Simulation summary

At the r2SCAN, for one domain at 0 K level, hexagonal BaSmO(BO3) in P-6m2, hexagonal shows an unsigned longitudinal piezoelectric modulus d in the c direction of 0.0 pC/N.
At the r2SCAN+rVV10 level, tetragonal La4PoO4Se in P4/mmm, tetragonal shows a V/N of 21.6 Å^3/atom.
According to r2SCAN meta-GGA, trigonal Th2(CN2)N2 in P-3m1, trigonal (temperature: 300) has a 4-phonon to total scattering rate ratio for heat-carrying modes (phonon BTE, r2SCAN, 300 K) of 15 % and a phonon mean free path at which the normalized cumulative κ_L reaches 0.5 (BTE with r2SCAN, T = 300 K) of 34.7 nm.
According to r2SCAN meta-GGA, SnSiF6 in P1 has a bulk modulus of 28 GPa.